First-principles data

Q: What does r²SCAN give for TiVSb (I4/mmm)?
A: The wavelength of the dip in R(λ) is 440 nm and the reflectance at the dip minimum is 39 %.